First-principles data

GFN1-xTB (tight binding) gives CGeSi10 [P3m1, No. 156] (-0.75% biaxial strain parallel to (11-20)) a lowest optical phonon at the zone centre (negative if imaginary) of 39.08 cm⁻¹.